NaMn$_3$AlO$_8$ [R$\bar{3}$m, #166]; a learned potential, quasi-harmonic to first order, on a structure that the potential relaxed and DFT didn't; linear thermal expansion coefficient α$_c$ at room temperature calculated with a machine learning interatomic potential 4.3 ppm/°C
YAP (yttrium orthoaluminate); a learned potential, quasi-harmonic to first order, on a structure that the potential relaxed and DFT didn't; linear thermal expansion coefficient α$_c$ at room temperature calculated with a machine learning interatomic potential 8.9 ppm/°C; vs measured: linear thermal expansion coefficient = 9 10⁻⁶/K (perovskite, single crystal)
LiFeAsO4 [C2221]; a learned potential, quasi-harmonic to first order, on a structure that the potential relaxed and DFT didn't; linear thermal expansion coefficient α$_c$ at room temperature calculated with a machine learning interatomic potential 2.6 ppm/°C
Hf2GaSb3 [P-4m2]; a learned potential, quasi-harmonic to first order, on a structure that the potential relaxed and DFT didn't; linear thermal expansion coefficient α$_c$ at room temperature calculated with a machine learning interatomic potential 7.2 ppm/°C